Calculated properties

Formula, Symmetry, expt., Method, Result
ordered Ga0.8Al0.2As, I-4, -, r2SCAN meta-GGA, density 4.96 g/cm³; energy above competing phases 2 meV/atom; cohesive energy 3.42 eV/atom
ThNiSi, P6_3/mmc, -, r2SCAN meta-GGA, density 9.07 g/cm³; cohesive energy 5.91 eV/atom; states at Fermi level 0.709 per eV per atom
ZnBe3Se4, P6_3mc, -, r2SCAN meta-GGA, density 4.58 g/cm³; energy above competing phases 23 meV/atom; cohesive energy 3.77 eV/atom
Rb4Hg3Zn3Ge2Se12, C2/c, -, r2SCAN meta-GGA, density 5.18 g/cm³; energy above competing phases 12 meV/atom; cohesive energy 2.74 eV/atom
TiNb2, P-3m1, -, r2SCAN meta-GGA, density 7.31 g/cm³; energy above competing phases 13 meV/atom; cohesive energy 5.81 eV/atom; states at Fermi level 1.38 per eV per atom
ZnTcO3, Pca2_1, -, r2SCAN meta-GGA, density 6.69 g/cm³; energy above competing phases 58 meV/atom; cohesive energy 4.85 eV/atom
BaPbV2O7, P21/c, -, r²SCAN+rVV10, density 5.44 g/cm³; energy above competing phases -4 meV/atom; cohesive energy 5.86 eV/atom
Mg6SnO3, P-3m1, -, r2SCAN meta-GGA, density 3.58 g/cm³; energy above competing phases 212 meV/atom; cohesive energy 3.85 eV/atom; states at Fermi level 0.16 per eV per atom
KBa2FeGe2O8, P-3m1, -, r²SCAN+U, density 5.09 g/cm³; energy above competing phases 61 meV/atom
TaCuP2, I-42d, -, r2SCAN meta-GGA, density 6.36 g/cm³; energy above competing phases 453 meV/atom; states at Fermi level 0.15 per eV per atom
MoTeSe, Pnma, -, r²SCAN+rVV10, density 7.01 g/cm³; energy above competing phases 23 meV/atom; cohesive energy 4.24 eV/atom
CaV2O6, Cmme, -, r²SCAN+U, density 2.84 g/cm³
Y3ScO6, R-3, -, r2SCAN meta-GGA, density 4.80 g/cm³; energy above competing phases -5 meV/atom; cohesive energy 7.22 eV/atom
TaNbO4, C2/m, -, r2SCAN meta-GGA, density 6.90 g/cm³; energy above competing phases 59 meV/atom; cohesive energy 7.08 eV/atom
Y3Pd8Sb4, Fm-3m, -, r2SCAN meta-GGA, density 9.29 g/cm³; energy above competing phases 19 meV/atom; cohesive energy 4.58 eV/atom; states at Fermi level 0.59 per eV per atom
NbBeSi, Immm, -, r2SCAN meta-GGA, density 5.56 g/cm³; cohesive energy 5.34 eV/atom; states at Fermi level 0.34 per eV per atom
TiW2, I4/mmm, -, r2SCAN meta-GGA, density 14.44 g/cm³; energy above competing phases 43 meV/atom; cohesive energy 6.90 eV/atom; states at Fermi level 0.97 per eV per atom
Cs3AlO3, C2/m, -, r2SCAN meta-GGA, density 4.93 g/cm³; energy above competing phases 9 meV/atom; cohesive energy 4.11 eV/atom
TlSbSiO5, R-3, -, r²SCAN+rVV10, density 5.58 g/cm³; energy above competing phases 38 meV/atom; cohesive energy 5.05 eV/atom
BeGeB2N4, I-42m, -, r2SCAN meta-GGA, density 4.46 g/cm³; energy above competing phases 209 meV/atom; cohesive energy 5.77 eV/atom
Be2SnGeP4, I-42m, -, r2SCAN meta-GGA, density 3.70 g/cm³; energy above competing phases 11 meV/atom; cohesive energy 3.84 eV/atom
KB3S5, P1, -, r²SCAN+rVV10, density 2.13 g/cm³; cohesive energy 4.65 eV/atom
KNaLiAs, P-3m1, -, r2SCAN meta-GGA, density 2.36 g/cm³; energy above competing phases 33 meV/atom; cohesive energy 2.19 eV/atom
IrZn2, Cmcm, -, r²SCAN+rVV10, density 13.27 g/cm³; energy above competing phases -15 meV/atom; cohesive energy 3.94 eV/atom; states at Fermi level 0.20 per eV per atom
SrHg3Ti4O12, P6_3/mcm, -, r2SCAN meta-GGA, density 6.44 g/cm³; energy above competing phases 80 meV/atom; cohesive energy 5.20 eV/atom
VBe2C2, P-3m1, -, r2SCAN meta-GGA, density 4.04 g/cm³; energy above competing phases 88 meV/atom; cohesive energy 5.83 eV/atom; states at Fermi level 0.24 per eV per atom
CsCl-type PdIn, -, -, r2SCAN meta-GGA, density 10.53 g/cm³; energy above competing phases 6 meV/atom; cohesive energy 3.82 eV/atom; states at Fermi level 0.31 per eV per atom
PdPtCd2, P4/mmm, -, r2SCAN meta-GGA, density 12.89 g/cm³; energy above competing phases 3 meV/atom; cohesive energy 3.41 eV/atom; states at Fermi level 0.23 per eV per atom
LiMgTi2TaC2O3, P6_3mc, -, r2SCAN meta-GGA, density 6.18 g/cm³; energy above competing phases 48 meV/atom; cohesive energy 6.50 eV/atom; states at Fermi level 0.15 per eV per atom
Ba3Ga2Ge4, I4_1/amd, -, r2SCAN meta-GGA, density 5.52 g/cm³; energy above competing phases 75 meV/atom; cohesive energy 3.60 eV/atom; states at Fermi level 0.56 per eV per atom
Zr5Ge3, P6_3/mcm, "density 7.29 g/cm³ (Mn5Si3 type, x-ray density)", r2SCAN meta-GGA, density 7.05 g/cm³; energy above competing phases -13 meV/atom; cohesive energy 5.89 eV/atom; states at Fermi level 0.42 per eV per atom
AuBe2, I4/mmm, -, DFT (PBEsol), density 10.71 g/cm³; energy above competing phases 54 meV/atom; states at Fermi level 0.19 per eV per atom